First-principles data

With PBEsol on r²SCAN+rVV10 geometries, we obtain for perovskite SrTiO3 ((110) film clamped to the lattice of SrRuO3, space group Cc, pseudocubic axes a ≤ b) (remark: not checked against measurements; its symmetry isn't settled) a mean Born effective charge of O along a of -3.22 e, a mean Born effective charge of O along b of -3.22 e and a mean Born effective charge of O along c of -3.17 e.
With PBEsol on r²SCAN+rVV10 geometries, we obtain for an anatase cell of 8 TiO2 units with 1 of its titanium atoms replaced by tin ((001) film at +2% biaxial strain, space group P2, the ideal anatase cell's axes a ≤ b) (remark: not checked against measurements) a mean Born effective charge of O along a of -3.04 e, a mean Born effective charge of O along b of -3.04 e and a mean Born effective charge of O along c of -2.78 e.
With PBEsol on r²SCAN+rVV10 geometries, we obtain for a (110) SrTiO3/CaZrO3 perovskite SL (1 and 1 cation planes in turn, stress-free, space group Ccc2, pseudocubic axes a ≤ b) (remark: not checked against measurements) a mean Born effective charge of O along a of -2.83 e, a mean Born effective charge of O along b of -2.83 e and a mean Born effective charge of O along c of -2.62 e.
With PBEsol on r²SCAN+rVV10 geometries, we obtain for anatase TiO2 co-doped with 1 Bi substituting for Ti and 1 interstitial H per 8 formula units (space group P1, fully optimized lattice, most stable atomic arrangement found, axes referred to ideal anatase with a ≤ b) (remark: not checked against measurements) a mean Born effective charge of O along a of -2.89 e, a mean Born effective charge of O along b of -3.10 e, a mean Born effective charge of O along c of -2.76 e, a mean Born effective charge of H along a of 0.30 e, a mean Born effective charge of H along b of 0.93 e and a mean Born effective charge of H along c of 0.38 e.
With PBEsol on r²SCAN+rVV10 geometries, we obtain for an anatase cell of 8 TiO2 units in which aluminum replaces 2 of the titanium atoms and 1 oxygen atom is missing (lowest arrangement found, (001) film at -2% biaxial strain, space group P1, the ideal anatase cell's axes a ≤ b) (remark: not checked against measurements; the anatase cell is partly reconstructed; functionals give different forms of the anatase cell) a mean Born effective charge of O along a of -2.59 e, a mean Born effective charge of O along b of -2.58 e and a mean Born effective charge of O along c of -2.51 e.
Calculations on a (110)-oriented rock-salt MgO/CaO superlattice (2 and 2 cation planes in turn, stress-free, space group Pmmn, pseudocubic axes a ≤ b) with PBEsol on r²SCAN+rVV10 geometries (remark: not checked against measurements) yield a mean Born effective charge of O along a of -2.19 e, a mean Born effective charge of O along b of -2.19 e and a mean Born effective charge of O along c of -2.23 e.
Calculations on anatase TiO2 with 1 Ti replaced by Mg plus 1 Mg interstitial per 16 f.u. (lowest-energy atomic arrangement found, Pmm2 after optimization at zero stress, referred to ideal anatase axes a ≤ b) with PBEsol on r²SCAN+rVV10 geometries (remark: not checked against measurements) yield a mean Born effective charge of O along a of -3.14 e, a mean Born effective charge of O along b of -3.06 e and a mean Born effective charge of O along c of -2.74 e.
With PBEsol on r²SCAN+rVV10 geometries, we obtain for perovskite LaScO3 ((111) film at 0% biaxial strain, space group Pnma, pseudocubic axes a ≤ b ≤ c) (remark: not checked against measurements; functionals give different space groups) a mean Born effective charge of O along a of -2.67 e, a mean Born effective charge of O along b of -2.79 e and a mean Born effective charge of O along c of -2.79 e.
Calculations on a rutile cell of 8 TiO2 formula units with substitution of 1 In for Ti and 1 Cl for O (lowest-energy configuration in the search, zero-stress geometry, symmetry Cm, a ≤ b along the parent rutile axes) with PBEsol on r²SCAN+rVV10 geometries (remark: not checked against measurements) yield a mean Born effective charge of O along a of -2.79 e, a mean Born effective charge of O along b of -2.77 e, a mean Born effective charge of O along c of -3.26 e, a mean Born effective charge of Cl along a of -1.31 e, a mean Born effective charge of Cl along b of -1.31 e and a mean Born effective charge of Cl along c of -1.63 e.
Calculations on the layered Ruddlesden-Popper perovskite Sr4Ti3O10 ((001) film at -1% biaxial strain, space group Cmce, the ideal Ruddlesden-Popper cell's axes a ≤ b) with PBEsol on r²SCAN+rVV10 geometries (remark: not checked against measurements) yield a mean Born effective charge of O along a of -3.16 e, a mean Born effective charge of O along b of -3.16 e and a mean Born effective charge of O along c of -2.88 e.
With PBEsol on r²SCAN+rVV10 geometries, we obtain for a (110) SrTiO3/BaZrO3 perovskite SL (alternating 2 and 2 cation layers, zero stress, space group P2, pseudocubic axes with a ≤ b) (remark: not checked against measurements; its symmetry isn't settled) a mean Born effective charge of O along a of -3.02 e, a mean Born effective charge of O along b of -3.02 e and a mean Born effective charge of O along c of -2.75 e.
Calculations on oxygen-deficient Be-doped rutile TiO2 (1 Ti-site Be and 1 O vacancy in 8 f.u.) (most stable of the configurations tested, unstressed P1 structure, axes as in ideal rutile with a ≤ b) with PBEsol on r²SCAN+rVV10 geometries (remark: not checked against measurements) yield a mean Born effective charge of O along a of -2.67 e, a mean Born effective charge of O along b of -2.62 e and a mean Born effective charge of O along c of -3.11 e.
With PBEsol on r²SCAN+rVV10 geometries, we obtain for perovskite CaTiO3 with 4 La for Ca and 4 Ga for Ti in 8 formula units (one quasi-random cell, stress-free, space group P1, pseudocubic axes a ≤ b ≤ c) (remark: not checked against measurements) a mean Born effective charge of O along a of -2.75 e, a mean Born effective charge of O along b of -2.74 e and a mean Born effective charge of O along c of -2.76 e.
Calculations on a rutile-type TiO2–GeO2 superlattice with (110) interfaces (1 and 1 cation planes in turn, stress-free, space group Pmmm, the ideal rutile cell's axes a ≤ b) with PBEsol on r²SCAN+rVV10 geometries (remark: not checked against measurements) yield a mean Born effective charge of O along a of -2.54 e, a mean Born effective charge of O along b of -2.54 e and a mean Born effective charge of O along c of -3.02 e.